Simulation summary

r2SCAN gives Ni2Pt3O8 in R-3m a magnetic moment per atom of 0.0 μB/atom. r2SCAN+U gives RbCoF4 in P21/c a magnetic moment per atom of 0.0 μB/atom. r2SCAN gives NaMnPO4·3H2O in P3 a magnetic moment per atom of 0.0 μB/atom. HSEsol predicts that K2Nb3Cl9 in C2/m has a magnetic moment per atom of 0.0 μB/atom. r2SCAN+rVV10 predicts that Ba3Ni4C16 in Fmmm (remark: the magnetic order is undecided) has a magnetic moment per atom of 0.1 μB/atom. r2SCAN+rVV10 gives CsCuHfS3 in Cmcm a magnetic moment per atom of 0.0 μB/atom. PBE gives CsFeRuAs2 in P4/nmm a magnetic moment per atom of 0.0 μB/atom. HSE06 predicts that Na2PdS2 in Cmc21 has a magnetic moment per atom of 0.0 μB/atom. PBE predicts that CuB5S4 in I-4 has a magnetic moment per atom of 0.0 μB/atom. r2SCAN+U+rVV10 gives K3Fe4Cl12 in P1 a magnetic moment per atom of 0.1 μB/atom. r2SCAN+rVV10 predicts that RuOF3 in Immm has a magnetic moment per atom of 0.0 μB/atom. r2SCAN+U+rVV10 predicts that MgThI5Br in P1 has a magnetic moment per atom of 0.0 μB/atom. HSE06 predicts that Lu2MgS4 in Fd-3m has a magnetic moment per atom of 0.0 μB/atom. r2SCAN+rVV10 gives Li2Zn(CO3)2 in R-3 a magnetic moment per atom of 0.0 μB/atom. r2SCAN gives GdOF in Pnma a magnetic moment per atom of 0.0 μB/atom. r2SCAN gives LiCaSn in P-6m2 a magnetic moment per atom of 0.0 μB/atom.